Computed values

Calculations on tetragonal Al1 Sr3 (space group P4/mmm) with PET-OMat-S (machine-learned potential) yield an elastic constant C44 of 12.19 GPa, a Poisson's ratio (Hill average) of 0.243, a longitudinal speed of sound in a polycrystal of 3.260 km/s, a transverse speed of sound in a polycrystal of 1.899 km/s and an elastic Debye temperature of 179.7 K. With r2SCAN meta-GGA, we obtain for rhombohedral Al1 Cr2 O6 Sc1 (space group R3) an elastic constant C44 of 131.6 GPa, a largest spin moment on one atom of 2.592 μB, an orbital moment of the most magnetic element of -0.022 μB, a Poisson's ratio (Hill average) of 0.282, a longitudinal speed of sound in a polycrystal of 9.151 km/s and a transverse speed of sound in a polycrystal of 5.044 km/s. Calculations on cubic Co4 Nb1 Ru1 (space group F-43m) with GGA-PBEsol yield an elastic constant C44 of 114.2 GPa, a largest spin moment on one atom of 1.342 μB, a magnetocrystalline anisotropy (positive for an easy axis) of 0.000 meV/atom, a magnetocrystalline anisotropy per volume (positive for an easy axis) of 0.000 MJ/m³, an orbital moment of the most magnetic element of 0.066 μB and a Poisson's ratio (Hill average) of 0.303. With GGA-PBEsol, we obtain for hexagonal Ba1 Pt1 (space group P63/mmc) an elastic constant C44 of 16.48 GPa, a Poisson's ratio (Hill average) of 0.346, a longitudinal speed of sound in a polycrystal of 2.984 km/s, a transverse speed of sound in a polycrystal of 1.450 km/s and an elastic Debye temperature of 157.4 K. Calculations on Ga3Se3S (space group R-3m) with SevenNet-0 (machine-learned potential) yield an elastic constant C44 of 13.44 GPa, a Poisson's ratio (Hill average) of 0.387, a longitudinal speed of sound in a polycrystal of 3.728 km/s, a transverse speed of sound in a polycrystal of 1.600 km/s and an elastic Debye temperature of 190.7 K. Calculations on tetragonal Ba1 Pb3 Pd1 (space group I4mm) with HSE06 hybrid DFT yield an elastic constant C44 of 15.84 GPa, a Poisson's ratio (Hill average) of 0.367, a longitudinal speed of sound in a polycrystal of 2.672 km/s, a transverse speed of sound in a polycrystal of 1.226 km/s and an elastic Debye temperature of 132.4 K. With SevenNet-0 (machine-learned potential), we obtain for trigonal F6 Li2 Pb1 (space group P-31m) an elastic constant C44 of 28.02 GPa, a Poisson's ratio (Hill average) of 0.252, a longitudinal speed of sound in a polycrystal of 3.786 km/s, a transverse speed of sound in a polycrystal of 2.179 km/s and an elastic Debye temperature of 314.2 K. With SOGGA, we obtain for AgZn5 (space group P-62m) an elastic constant C44 of 62.27 GPa, a Poisson's ratio (Hill average) of 0.280, a longitudinal speed of sound in a polycrystal of 4.662 km/s, a transverse speed of sound in a polycrystal of 2.578 km/s and an elastic Debye temperature of 354.1 K. With PET-OMat-S (machine-learned potential), we obtain for tetragonal Ag5 Lu4 Zr1 (space group P4/mmm) an elastic constant C44 of 37.04 GPa, a Poisson's ratio (Hill average) of 0.343, a longitudinal speed of sound in a polycrystal of 3.326 km/s, a transverse speed of sound in a polycrystal of 1.627 km/s and an elastic Debye temperature of 194.0 K. With PET-OMat-S (machine-learned potential), we obtain for trigonal Hg2 Mg4 S5 Se1 (space group P3m1) an elastic constant C44 of 15.86 GPa, a Poisson's ratio (Hill average) of 0.351, a longitudinal speed of sound in a polycrystal of 4.229 km/s, a transverse speed of sound in a polycrystal of 2.025 km/s and an elastic Debye temperature of 232.1 K. With MACE-MPA-0 (machine-learned potential), we obtain for tetragonal Bi1 La1 O2 Sm1 (space group P4/mmm) an elastic constant C44 of 6.63 GPa and a Poisson's ratio (Hill average) of 0.349. With PET-MAD-S 1.6 (machine-learned potential), we obtain for tetragonal Ba5 Cd8 La2 Sr1 (space group I4/mmm) an elastic constant C44 of 19.42 GPa, a Poisson's ratio (Hill average) of 0.288, a longitudinal speed of sound in a polycrystal of 2.887 km/s, a transverse speed of sound in a polycrystal of 1.574 km/s and an elastic Debye temperature of 160.3 K. Calculations on rhombohedral Ca1 La1 P1 S1 (space group R-3m) with PET-MAD-S 1.6 (machine-learned potential) yield an elastic constant C44 of 36.44 GPa, a Poisson's ratio (Hill average) of 0.364, a longitudinal speed of sound in a polycrystal of 4.412 km/s, a transverse speed of sound in a polycrystal of 2.038 km/s and an elastic Debye temperature of 226.8 K. With PET-OMat-S (machine-learned potential), we obtain for Ti2Co8Zn3InGa2 (space group I4/mmm) an elastic constant C44 of 97.26 GPa, a Poisson's ratio (Hill average) of 0.306, a longitudinal speed of sound in a polycrystal of 5.589 km/s, a transverse speed of sound in a polycrystal of 2.956 km/s and an elastic Debye temperature of 423.9 K. Calculations on trigonal Hg1 Pb1 S2 (space group P3m1) with PET-OMat-S (machine-learned potential) yield an elastic constant C44 of 10.73 GPa, a Poisson's ratio (Hill average) of 0.354, a longitudinal speed of sound in a polycrystal of 2.939 km/s, a transverse speed of sound in a polycrystal of 1.396 km/s and an elastic Debye temperature of 154.6 K. Calculations on tetragonal Cu9 Ge1 Zn2 (space group P4/mmm) with MACE-MPA-0 (machine-learned potential) yield an elastic constant C44 of 66.76 GPa, a Poisson's ratio (Hill average) of 0.353, a longitudinal speed of sound in a polycrystal of 4.492 km/s, a transverse speed of sound in a polycrystal of 2.139 km/s and an elastic Debye temperature of 308.2 K.